DFT results

Compound & Space group & Case & Functional & Remark & Specific surface energy [J m⁻²] \\
\hline
CsLiZn12Al2 & P-62m & (0001) surface & r2SCAN+rVV10 & - & 0.36 \\
SrWO4 & I41/amd & (110) surface & r2SCAN+rVV10 & - & 0.66 \\
intermetallic HfCo2(10-13) slab & P63/mmc & - & r2SCAN & - & 2.41 \\
zinc-blende BP & F-43m & (111) surface & r2SCAN & may be polar & 2.73 \\
LiGdHg14Be4Se20(1-20) slab & P1 & - & r2SCAN+rVV10 & - & 0.37 \\
AcO & P-3m1 & (10-13) surface & r2SCAN+rVV10 & - & 0.73 \\
intermetallic LuTa4Re3Os2(001) slab & P4/mmm & - & r2SCAN & - & 2.43 \\
Zn3Al6SiP4Se8(103) slab & I-4 & - & r2SCAN & - & 0.75 \\
Ta4GeC3(10-10) slab & P63/mmc & - & r2SCAN & - & 2.11 \\
V3W2Re2Os2Al(101) slab & I4/mmm & - & r2SCAN & - & 3.31 \\
strontium copper protactinium oxide Sr2CuPaO6 & P21/c & (110) face & r2SCAN & - & 1.07 \\
sodium titanium nitride Na3Ti8N12 & P-3m1 & (10-12) face & r2SCAN & - & 1.14 \\
Cu2GeS3(010) slab & Imm2 & - & r2SCAN & - & 0.38 \\
magnesium vanadium boride Mg2VB5 & Cmcm & (101) face & r2SCAN & - & 2.03 \\
Sr3Sc2Te2O12 & R-3 & (10-11) surface & r2SCAN & - & 1.36 \\
hafnium molybdenum nitride HfMo7N12 & Cm & (11-4) face & PBEsol & - & 1.87 \\